Calculated properties

## H-terminated Ge(111) (one H per surface Ge atom), those unreacted Ge-H bonds that were held in place (4 per cell) around the step Ge-H* + Hf(NMe2)4 → Ge-Hf(NMe2)3* + HNMe2, 1.2 nm² supercell
finite-field PBEsol results
remark: not checked against measurements; each bond is taken as a local mode
total IR intensity of their stretching modes before the reaction step (electric field normal to the surface): 95 km/mol

## rutile TiO2 (space group P4_2/mnm), Mo at the Ti position, charge +1, spin 1/2, about Cs symmetry, nucleus: Ti with 6 O at 1.94 to 2.01 Å, 3.6 Å from the atom with the most spin, mean of 2 alike
DD-PBE0 on HSE06 geometries results
remark: hardly checked against measurements for such a metal; its structure isn't quite that of the measured centre
A_iso(⁴⁷Ti): -3.91 MHz
⁴⁷Ti anisotropic hyperfine coupling b (A∥ = a + 2b): -0.53 MHz

## bare TiN(100), C atom (in C4H13N2Si; bonded to 3 H and N; one of 4 alike) of the adsorbed product of the step SiH(NMe2)3 → SiH(NMe2)2* + NMe2*, coverage 0.86 per nm²
r²SCAN ΔSCF on r²SCAN+rVV10 geometries results
remark: not checked against measurements; the program warned about the relaxation's electronic state; the product may have lower forms; the hole is probably overscreened in this small cell; a charge-transfer final state, so the main line may lie higher
ΔBE(C 1s) vs. C bonded to 3 H and N in SiH(NMe2)3(g) (adsorbate-free surface work function added): -1.56 eV
final-state (screening) part of the C 1s shift (relative to C bonded to 3 H and N in gaseous SiH(NMe2)3, after adding the adsorbate-free surface's work function): -1.26 eV

## CdSe (space group P6_3mc), Sc substituting for Cd at the I2 intrinsic stacking fault on (0001), q = +1
PBEsol on rescaled r²SCAN geometries (VASP) results
remark: not checked against measurements; uncertain by about 0.01 eV from the potential step across the fault
dopant segregation energy at the site closest to the fault plane, taken from the side of the polar fault with the lower dopant energy, negative values meaning segregation is favored: 0.060 eV
dopant segregation energy at the most favorable site near the fault, taken from the side of the polar fault with the lower dopant energy, negative values meaning segregation is favored: 0.026 eV

## ordered In0.25Al0.75P (space group P-43m), Sb at the Al position, chemically ordered alloy, elemental reservoirs (Δμi = 0 for all species)
hybrid DFT (HSE06) results
remark: not checked against measurements
midgap formation energy: 3.14 eV
lowest-formation-energy charge state at midgap: 1 e
E_form at the VBM (q = +2): 0.78 eV
E_form at the VBM (q = +1): 1.94 eV
E_form at the VBM (q = 0): 3.49 eV
E_form at the VBM (q = -1): 5.82 eV

## WN (space group Pm-3m), V_N–Br complex, Br coordination: 4 W + 8 N
DFT (r2SCAN) results
remark: not checked against measurements; the lowest interstitial has a host atom off its site, which may take a high barrier to reach; in the undisturbed crystal it would dissolve less, bind to vacancies much more strongly and perhaps move faster; the small cell strains the interstitial, raising its energy; the small cell strains the trapped impurity, raising its energy
interstitial Br–vacancy binding energy without zero-point correction (positive = attractive): 2.96 eV
vacancy trapping energy of interstitial bromine with zero-point correction (positive when trapping is favorable): 2.95 eV

## orthorhombic PbZrO3, Au at the Pb position, Wyckoff 4h site, 8 O neighbours at 2.73 Å on average, chemical potentials of the pure elements
rev-vdW-DF2 with HSE06 band edges results
remark: not checked against measurements
midgap formation energy: 2.87 eV
lowest-formation-energy charge state at midgap: -1 e

## amorphous In-Ga-Zn-O (In:Ga:Zn = 2:1:3), Ga atom (bonded to 4 O; 2.88 Å from the defect) at an O vacancy with one H 2.6 Å away (charge -1; as H on metal; the missing O was bonded to 3 In and 1 Zn; the metals nearest to the vacant site are In at 1.8 Å, Zn at 2.3 Å, In at 2.3 Å, In at 2.6 Å and Zn at 2.8 Å)
LAK on r²SCAN geometries results
remark: such values missed their lab check; a learned potential made the glass; it may ionize in a larger cell; metals trap two of the electrons, and in HSE06 such forms are almost never as stable as charge +1
⁷¹Ga quadrupole coupling constant (C_Q): -10.0 MHz

## indium gallium oxide (amorphous, 2 In per 1 Ga), O atom (bonded to 2 In and 1 Ga; 3.89 Å from the defect) at an O vacancy holding one H (charge -1; as H on metal; the missing O was bonded to 2 In and 1 Ga; nearest metals Ga at 1.5 Å, In at 2.0 Å, In at 2.6 Å, In at 3.2 Å and Ga at 3.2 Å)
LAK on r²SCAN geometries results
remark: such values missed their lab check; a learned potential made the glass; it may ionize in a larger cell; metals trap two of the electrons, and in HSE06 such forms are almost never as stable as charge +1
C_Q (e²qQ/h) of ¹⁷O: 3.82 MHz

## α-cristobalite SiO2(101) with a single-silanol density of 4.9 nm⁻², reaction O-H* + SiMe3(NHSiMe3) + H2O → O-SiMe3* + SiMe3(NH2) + H2O (first ligand exchange), 1.63 nm² surface cell
rev-vdW-DF2//r²SCAN+rVV10 results
remark: r2SCAN+rVV10 missed its lab check on barriers; a lower path may exist
activation energy from the adsorbed state: 0.97 eV
TS energy relative to isolated reactants: -0.53 eV
Ea,rev (from adsorbed products): 1.69 eV
effective activation barrier E_eff (maximum height of any state above any preceding state, desorption included): 1.50 eV

## thermal ALD of HfSi on Si-terminated HfSi(210) (axes b < c < a) from Hf(CH3)2Cp2, then SiHCl3, then H2, doses: 10 Pa for 2 s then 100 Pa for 10 s then 100 Pa for 10 s, with 5 s purges
a mean-field microkinetic model on rev-vdW-DF2 (worse than guessing on published processes) results
remark: this model missed its lab check; the model has no sink for the precursor's carbon, so any that stays limits growth; some by-products' volatility is assumed; no growth of HfSi, with solid HfC favoured; that may be false, as this functional puts deposition too far uphill
net Hf deposition per ALD cycle at 200 °C: 0.00 atoms/nm²
net Si deposition per ALD cycle at 200 °C: 0.00 atoms/nm²
net Hf deposition per ALD cycle at 300 °C: 0.00 atoms/nm²
net Si deposition per ALD cycle at 300 °C: 0.00 atoms/nm²
net Hf deposition per ALD cycle at 400 °C: 0.033 atoms/nm²
net Si deposition per ALD cycle at 400 °C: 0.032 atoms/nm²

## diffusion of subsurface N toward the Al/Ni-terminated NiAl(110) surface, least strongly bound atom of the N adlayer (10.0 nm⁻², 7 per cell), from its lowest-energy site within 2.15 Å below the surface to its lowest-energy adsorption site, other adatoms remaining on the surface
rev-vdW-DF2 results
remark: not checked against measurements; the layer reconstructs the surface, and other reconstructions may be lower; not the effective barrier, as the route passes a lower minimum that would trap the atom
saddle-point energy relative to the initial site, ZPE not included: 0.95 eV

## initially bare Ag(111), after adsorbing 6.9 S per nm², reaction S(g) → S(surface), 0.86 nm² cell
RPBE//r²SCAN+rVV10 results
remark: r2SCAN+rVV10 missed its lab check; a rebuilt layer, which a real surface needn't reach
mean reaction energy between zero coverage and this coverage: -3.09 eV

## H-terminated Si(110) (one H per surface Si atom), etch step (*Si)(*SiH)2Si(CH3) + HCl(g) → (*Si)(*SiH)SiCl(CH3) + *SiH2 (HCl breaking the Si-Si chain bond), 1.25 nm² supercell
HSE06-D3(BJ)//r²SCAN+rVV10 results
remark: r2SCAN+rVV10 missed its lab check on barriers
activation energy from the adsorbed state: 1.94 eV
TS energy relative to isolated reactants: 1.74 eV
reverse activation barrier: 0.42 eV
overall energy barrier (largest rise from any state to a later one): 1.94 eV

## polar orthorhombic HfO2 (space group Pca2_1), O-O pair (O(i)–O(i)), charge +1, spin 1/2, about C1 symmetry, nucleus: O with 3 Hf at 2.06 to 2.18 Å, 3.36 Å from the atom with the most spin
DD-PBE0 on HSE06 geometries results
remark: this charge is never the stable one; the electron may be partly the host's own
isotropic ¹⁷O HFCC: -3.67 MHz
axial component of the ¹⁷O hyperfine tensor, (A∥ − A_iso)/2: -3.59 MHz
CQ(¹⁷O): 1.66 MHz
net spin within the atom's Voronoi cell: 0.020 electrons

## Nb/WC(0001) (W-terminated, clean), single adatom
transition-state theory on rev-vdW-DF2 with r²SCAN+rVV10's prefactor results
remark: the same calculation in r2SCAN+rVV10 missed its lab check on barriers
site-to-site jump frequency per path along the easiest direction at 25 °C: 880000 s⁻¹
site-to-site jump frequency per path along the easiest direction at 100 °C: 1.8e+07 s⁻¹
site-to-site jump frequency per path along the easiest direction at 250 °C: 5.7e+08 s⁻¹
site-to-site jump frequency per path along the easiest direction at 400 °C: 3.8e+09 s⁻¹

## reaction Zr(CH3O)(MeCp)2(CH3)* → Zr(cyclo[C(CH2)CHCHCHCH])(CH3O)(MeCp)(CH3)* + H* on Si-terminated ZrSi2(021) (axes c < a < b)
rev-vdW-DF2 results
C-H bond length in the transition state (breaking bond): 1.69 angstrom
abs(ν_imag) at the TS, rigid slab: 721 cm⁻¹
net atomic Bader charges summed over the adsorbate in the transition state: -0.74 e
zero-point vibrational energy correction to the forward reaction barrier: -0.19 eV

## amorphous Si40O70 cell representing SiOₓ at x = 1.75, reaction Si-O + H2 → Si-H + H-O of one molecule with one Si-O bond, one Si–O–Si linkage of 146° picked for low TS energy, reacting bond 1.65 Å, with 2 O and 2 Si on the attacked Si and 2 Si on the leaving O
r²SCAN+rVV10 results
remark: not checked against measurements; the glass is a bond-switching model
E(pre-reaction complex) − E(empty glass) − E(free molecule): -0.09 eV

## β-ZrF4(100) + 1 ZrF4 unit, reaction Zr(OH)* + F* + H2O(g) → Zr(OH)2* + HF(g) at the added Zr atom (originally bonded to 6 F), surface unit cell of 1.54 nm²
RPBE//r²SCAN+rVV10 results
remark: not checked against measurements
reaction energy for uptake of the ligand: 0.31 eV

## V_O defect in the interface region of Al2SiO5 on GaN(0001), 1.5 Å from interface 2 into the amorphous Al2SiO5, N-polar (000-1) GaN/Al2SiO5 interface, site with 2 Al + 1 Si neighbours
DFT (r2SCAN) results
remark: one site in one model; one charge is only metastable; the defect moves or rebonds away from this site; its rebonding leaves an atom further out short of a bond; a lower structure may be missing; the same calculation in HSE06 missed its lab check
+2/+1 trap level above the GaN valence band edge: 3.81 eV
+2/0 trap level above the GaN valence band edge: 2.70 eV

## GaN, Zn-Zn pair (Zn(Ga)–Zn(Ga)), charge 0, spin 1, about Cs symmetry, nucleus: N with 3 Ga at 1.92 to 1.94 Å and 1 Zn at 2.02 Å, 3.21 Å from the atom with the most spin, mean of 2 alike
hybrid DFT (HSE06) results
remark: probably depends on the cell's size; the sign means little, as η is near 1
¹⁴N nuclear quadrupole coupling constant: 0.35 MHz
EFG asymmetry parameter η: 0.99

## single Au adatom at a densely packed step edge of V(110)
transition-state theory on PBEsol results
remark: the same calculation in r2SCAN+rVV10 missed its lab check on barriers
step-edge diffusion hop rate per path along the lower side of the step at 25 °C: 5.6e+06 s⁻¹
step-edge diffusion hop rate per path along the lower side of the step at 100 °C: 6.8e+07 s⁻¹
step-edge diffusion hop rate per path along the lower side of the step at 250 °C: 1.2e+09 s⁻¹
step-edge diffusion hop rate per path along the lower side of the step at 400 °C: 5.8e+09 s⁻¹

## MoO2Br2 adsorbed on CO-precovered Mo(321) with 7.2 CO per nm², 1.11 nm² surface supercell
r²SCAN+rVV10//rev-vdW-DF2 results
remark: the same calculation in rev-vdW-DF2 missed its lab check on clean surfaces; the layer rearranges into a higher form than its reference, and a lower one may exist; it may split as it lands
adsorption energy (negative values indicate binding): -4.87 eV

## substitutional Rh on the Si site 3.1 Å below the Ni-terminated δ-Ni2Si(100) surface, axes chosen so that b < a < c
BEEF-vdW on rescaled rev-vdW-DF2 geometries results
remark: the same calculation in rev-vdW-DF2 missed its lab check on pure metals; the clean slab may be magnetic; a whole plane shifted sideways, so it may depend on the slab's size
ΔE_sub (Rh from Rh(s), Si to Si(s)): 2.30 eV